Calculated properties

r2SCAN+rVV10 gives InBr2F (Immm) a volume per atom of 25.4 Å^3/atom.